First-principles data

Q: What does r2SCAN give for a free-standing 0.75 nm thick (101) film of Mo2N in I41/amd (12 atomic layers, both faces Mo-terminated and cut 0.94 Å above the next Mo/N layer)?
A: The relaxed interlayer spacing d_1,2 (layers numbered from the top) is 0.760 Å, the relaxed d_2,3 (top layer = 1, negative for inverted layer order) is -0.060 Å and the relaxed interlayer spacing d_3,4 (layers numbered from the top) is 0.948 Å.

Q: What does HSE06 ΔSCF on r2SCAN+rVV10 geometries give for a surface O atom (bonded to 2 H and Hf; accepting an H bond from O, donating an H bond to Se; 0.2 Å above the adsorbate-free surface's top heavy atom) beside reacted H2Se (split into HSe (on Hf) and H (on O)) on hydroxylated m-HfO2(-111) slab with 2.3 singly coordinated and 2.3 bridge-bonded OH groups per nm² of surface (coverage = 0.76/nm2) (remark: its lab check passed, but had no case like this; other products may be lower)?
A: The O 1s binding energy (referenced to the vacuum level of the adsorbate-free surface, calibrated to one measured line) is 538.64 eV and the binding energy offset of the oxygen 1s photoemission peak from the substrate's own peak is 3.44 eV.

Q: What does ωB97M-V//ωB97X-D3(BJ) give for the gas-phase dissociative ionization e⁻ + Ga(C5Me5)Me2 → Ga(C5Me5)Me + CH3⁺ + 2 e⁻ (remark: not checked against measurements)?
A: The thermochemical reaction threshold ΔE(0 K) is 12.76 eV.

Task: estimate the HSE06 on r2SCAN geometries result for an In atom (neighbours O at 2.05, 2.08, 2.14, 2.22, 2.28 and 2.34 Å; nearest metal Zn at 3.06 Å; 8.39 Å from the defect) at interstitial H (charge 0; as H on metal; nearest metals Ga at 1.8 Å, In at 2.0 Å, Zn at 2.4 Å, In at 2.5 Å and Ga at 2.8 Å) in amorphous oxide with a metal composition of In:Ga:Zn = 3:2:1 (remark: a learned potential made the glass; the structure isn't a minimum in HSE06; this form is never the stable one in HSE06).
Answer: atomic s spin population ρs in the PAW sphere -0.004 electrons, p component of the local spin magnetization in the PAW sphere -0.002 electrons and d contribution to the atomic spin moment inside the PAW sphere 0.002 electrons

Q: What does r2SCAN-D4//ωB97X-D3(BJ) give for the gas-phase electron-impact dissociative ionization e + HOF → OF⁺ + H + 2e (remark: not checked against measurements)?
A: The thermochemical reaction threshold ΔE(0 K) is 16.50 eV.

Q: What does r2SCAN give for a peroxide defect formed by hole self-trapping (charge state +2) in amorphous In-Ga-Zn-O (In:Ga:Zn = 3:1:1) (on atoms within a few Å of an O site at the top of the valence band, originally bonded to Zn at 1.87 Å, Ga at 1.92 Å, In at 2.03 Å, Fermi level at the conduction band minimum, against the perfect film) (remark: a learned potential made the glass; not checked against measurements, and a related check on crystals missed; one site in one model; the holes would rather be in the valence band)?
A: The charged-state formation energy (q = +2) is 1.85 eV.

Q: What does HSE06 give for interstitial Ta in Si2ON2 in Cmc21 (remark: a lower state may be missing; spin-orbit coupling matters here, and is left out; less sure for a partly filled d or f shell; the host's gap may be too narrow; this method missed its lab check)?
A: The transition level ε(2+/3+) measured from the VBM is 2.06 eV, the transition level ε(2+/3+) measured down from the CBM is 4.54 eV, the transition level ε(-/0) measured from the VBM is 4.42 eV, the transition level ε(-/0) measured down from the CBM is 2.18 eV, the transition level ε(2-/-) measured from the VBM is 5.45 eV and the transition level ε(2-/-) measured down from the CBM is 1.14 eV.

Q: What does r2SCAN+rVV10 give for ytterbium-doped GaN, rocksalt phase, doping level 33.3% of cation sites (unstressed, disorder represented by a single Ga32Yb16N48 quasirandom cell) (remark: this method missed its lab check)?
A: The energy above the wurtzite phase is 398.2 meV per formula unit.

Task: estimate the r2SCAN with HSE06 band edges result for the Zn_{C} defect in diamond (carbon) (under the most favourable growth conditions for the dopant, Δμ_Zn = 0 eV and Δμ_C = 0.12 eV relative to the elemental phases) (remark: not converged with the cell's size; not checked against measurements).
Answer: formation energy in the +2 charge state with the Fermi level at the valence band maximum 8.84 eV, formation energy in the +1 charge state with the Fermi level at the valence band maximum 8.82 eV, formation energy in the 0 charge state with the Fermi level at the valence band maximum 9.98 eV, formation energy in the -1 charge state with the Fermi level at the valence band maximum 12.08 eV and defect formation energy at mid-gap 9.43 eV

Q: What does transition-state theory on r2SCAN+rVV10 give for the reaction Al-O + NH3 → Al-NH2 + H-O of one molecule with one Al-O bond in Zr2Al2O7 in non-crystalline form (one representative site: d(Al–O) = 1.85 Å, attacked Al neighbors 6 O, leaving O neighbors 2 Al + 1 Zr, ∠Al–O–X = 111°, 114° from this bond) (remark: not checked against measurements; a learned potential made the glass; other bonds change too; the search is unsure in glasses with a metal; the attacked bond doesn't fully break; no tunnelling or back reaction)?
A: The decadic logarithm of the rate coefficient in s⁻¹ for a molecule in the site neighbouring the bond at 400 °C is 11.5, the log10 per-bond rate (s⁻¹, equilibrated with 1 bar of gas, 400 °C) is -14.7, the decadic logarithm of the rate coefficient in s⁻¹ for a molecule in the site neighbouring the bond at 900 °C is 12.3 and the log10 per-bond rate (s⁻¹, equilibrated with 1 bar of gas, 900 °C) is -6.6.

Task: estimate the r2SCAN-D4//PBE0-D3(BJ) result for the gas-phase reaction RuO2 → RuO + O (remark: not checked against measurements; spin-orbit coupling is treated only roughly).
Answer: bond dissociation enthalpy at 298 K 517.9 kJ mol⁻¹

Q: What does rev-vdW-DF2 give for gaseous Al(C6H15N)Br3 (C6H15N has SMILES CCN(CC)CC) (from the crystal with space group Pna21, 4 formula units per primitive cell, an ordered model of a disordered crystal)?
A: The total dipole moment is 7.33 D, the mean bond length ⟨d(Al–Br)⟩ is 2.302 Å and the mean bond length ⟨d(Al–N)⟩ is 2.053 Å.

Q: What does r2SCAN+rVV10 give for the etch step Cl2(g) → Cl (on 1 N) + Cl (on 1 Si), with the surface's N-Si parted (Cl2 breaking its Cl-Cl bond) on adsorbate-free β-Si3N4(10-10) (computational cell spanning 1.32 nm² in the surface plane)?
A: The ZPE(product) − ZPE(separated reactants) is 0.05 eV.

Task: estimate the ωB97M-V//ωB97X-D3(BJ) result for the gas-phase dissociative ionization e⁻ + Al(C5Me5) → Al⁺ + C5Me5 + 2 e⁻ (remark: not checked against measurements).
Answer: thermochemical reaction threshold ΔE(0 K) 9.55 eV

Task: estimate the r2SCAN+rVV10//rev-vdW-DF2 result for Si2Cl6(ads) on TaSi2(10-12) with Si termination (remark: the same calculation in rev-vdW-DF2 missed its lab check).
Answer: ΔE_ads (negative for stable adsorption) -0.54 eV and ΔEf (vs. HCl(g), SiH4(g), H2(g)) -5.46 eV

Q: What does r2SCAN on HSE06 geometries give for C on O's site in monoclinic ZrO2 in P21/c (charge +2, spin 1, on the O site with 3 Zr at a mean 2.09 Å, about C1 symmetry, nucleus: Zr with 6 O at 2.03 to 2.32 Å and 1 C at 2.44 Å, 2.44 Å from the atom with the most spin) (remark: this charge is never the stable one; the ground state is unsure; the isotropic part is numerically unsure by about 3 MHz; the isotropic part lacks core polarization; in a test radical the isotropic part was over 25% off the all-electron value)?
A: The isotropic component of the ⁹¹Zr hyperfine tensor is -22.7 MHz.

Task: estimate the RPBE result for bcc niobium metal (remark: not checked against measurements; the phonons aren't converged).
Answer: ρλ at constant λ 4.02 ×10⁻¹⁶ Ω m²

Task: estimate the PBE0-D3(BJ)//ωB97X-D3(BJ) result for the dissociative attachment process e + PO2I → O⁻ + POI in the gas phase (remark: not checked against measurements).
Answer: thermochemical reaction threshold ΔE(0 K) 3.59 eV

Q: What does RPBE//rev-vdW-DF2 give for SiBr3* dissociation into SiBr2* and Br* on the Si-terminated C49-TiSi2(021) surface (a < c < b) (remark: not checked against measurements)?
A: The reaction energy with each species adsorbed separately is -0.66 eV.

Q: What does B3LYP-D4/C-PCM with no outer waters give for [Ni(SO4)2(H2O)4]2- (solvent: water) (octahedral, triplet, ligand bound by 2 sulfuryl O; ligand, in any protonation state: sulfate)?
A: The max. harmonic vib. freq. is 3804 cm^-1.

Q: What does r2SCAN+rVV10 with PBEsol's Born charges and ε∞ give for perovskite SrTiO3 with 1 In for Ti and 1 Nb for Ti in 4 formula units (lowest arrangement found, stress-free, space group P1, pseudocubic axes a ≤ b ≤ c, single domain at 0 K and fixed strain) (remark: this method missed its lab check; functionals disagree on how polar it is; seems to include a switch that may be irreversible; the cell is polar, so this may be a frozen ferroelectric's response; omits the quantum motion that keeps real SrTiO3 non-polar)?
A: The c-axis large-signal dielectric constant κ for a ±1 MV/cm field swing is 123, the polarization change ΔP from 0 to 1 MV/cm along the stiffer of the ±c directions is 6.84 μC/cm2, the dielectric energy density at 1 MV/cm along the stiffer of the ±c directions is 2.90 J/cm³, the polarization change ΔP from 0 to 1 MV/cm along the softer of the ±c directions is 14.71 μC/cm2 and the c-axis energy storage density (ESD) at 1 MV/cm for the softer polarity is 5.10 J/cm³.

Task: estimate the ωB97M-V/C-PCM//B3LYP-D4 result for the aqueous cleavage of the Ge-Ge bond of Ge(SiH3)2(OH)-GeH3 (a cluster model of SiGe) by water (3 further explicit waters, in pure water, an alternative to the lowest path found, direct path with no adduct) (remark: this method missed its lab check; the vibrations don't confirm a saddle; ωB97M-V's barriers for Ge and SiGe are far above those from measured etch rates).
Answer: effective activation Gibbs energy at 25 °C (maximum rise above the lowest preceding minimum, reactants included) 149.9 kJ mol⁻¹

Q: What does RPBE ΔSCF on r2SCAN+rVV10 geometries give for a Cl atom (bonded to Hf, and to Ir of the surface; one of 2 alike) of intact adsorbed HfCl4 on Ir(111) with one fcc-bound O atom per four top-layer Ir atoms (2×2 periodicity) (coverage = 0.98/nm2) (remark: its lab check passed, but had no case like this)?
A: The Cl 2p3/2 core-level binding energy relative to EF (calibrated against one experimental peak) is 198.36 eV.

Task: estimate the HSE06 result for the F_{O} defect in indium gallium zinc oxide (InGaZnO4) in #10 (ordered cation arrangement, most stable geometry at each charge q) (remark: not checked against measurements).
Answer: lowest eigenvalue of the elastic dipole tensor in charge state +1, with the Fermi level at the VBM (positive for lattice expansion) 1.5 eV, intermediate principal component of the defect elastic dipole in charge state +1, Fermi energy at the valence-band maximum, positive for a defect that expands the host 2.8 eV and largest eigenvalue of the defect force-dipole tensor at charge +1, with the Fermi level at the valence band edge (positive when the defect expands the lattice) 6.9 eV

Q: What does HSE06 on r2SCAN geometries give for an H atom (neighbours Ga at 1.68 Å (which has 4 O), Zn at 1.82 Å (4 O); nearest O at 2.50 and 2.60 Å) at an O vacancy holding one H (charge 0; as H on metal; the missing O was bonded to 2 Ga and 1 Zn; nearest metals Ga at 1.9 Å, Ga at 2.0 Å, Zn at 2.3 Å, Ga at 3.2 Å and Ga at 3.3 Å) in amorphous oxide of Ga and Zn in the atomic ratio 5:1 (remark: a learned potential made the glass; it may ionize in a larger cell; this form is never the stable one in HSE06)?
A: The atomic s spin population ρs in the PAW sphere is 0.017 electrons.

Task: estimate the r2SCAN-D4//ωB97X-D3(BJ) result for the gas-phase oxidative addition Rh(CH2CHCH2)(CO)2 + H2O → RhH(CH2CHCH2)(OH)(CO)2 (remark: the same calculation in ωB97M-V missed its lab check on activation energies).
Answer: singlet TS enthalpy relative to isolated reactants (T = 298 K) 142.9 kJ mol⁻¹

Q: What does RPBE//r2SCAN+rVV10 give for the reaction N-H* + MoCl5 → N-MoCl4* + HCl on (111) face of TiN with a complete NH adlayer in the bulk-continuation nitrogen sites (cell footprint 0.93 nm²) (remark: r2SCAN+rVV10 missed its lab check on barriers; a lower path may exist)?
A: The ΔETS (vs. separated reactants) is 0.75 eV.

Task: estimate the r2SCAN+rVV10//rev-vdW-DF2 result for AlH2I on Al-terminated θ-CuAl2(001) (remark: the same calculation in rev-vdW-DF2 missed its lab check).
Answer: ΔE_ads (negative for stable adsorption) -2.13 eV and E_f [reference phases: Al(s), HI(g), H2(g)] -2.12 eV

Q: What does B2GP-PLYP-D3(BJ)//ωB97X-D3(BJ) give for the gas-phase ion-pair formation e⁻ + Ir(MeCp)(C4H6) → Ir(C4H6)⁺ + MeCp⁻ + e⁻ (ligand: butadiene) (remark: not checked against measurements)?
A: The thermochemical reaction threshold ΔE(0 K) is 10.27 eV.

Q: What does RPBE//rev-vdW-DF2 give for the C2 adsorbate on Mo(321) (remark: the same calculation in rev-vdW-DF2 missed its lab check)?
A: The E_f (vs. CH4(g), H2(g)) is 2.33 eV.

Task: estimate the r2SCAN+rVV10 result for a surface Si atom (bonded to 4 O, and to O of the adsorbate; 1.5 Å below the adsorbate-free surface's top heavy atom) beside intact adsorbed acetone on dried a-SiO2 with strained, exposed Si atoms and 1.4 free OH groups per nm² (coverage = 0.69/nm2) (remark: one small patch, and a learned potential made the glass; the surface is metastable, as it has a lower form; at best metastable, as a reacted form is lower).
Answer: min. Si-O bond distance 1.69 Å, longest Si-O bond distance 1.74 Å and r(Si_surf–O_ads) 1.82 Å

Q: What does r2SCAN give for In on Ru's site next to a vacancy of Ru in hcp Ru in P63/mmc (in the lowest form on its migration path) (remark: a rival form or path lies close; the same calculation in PBEsol missed its lab check)?
A: The trace of the relaxation volume tensor is 1.7 Å³.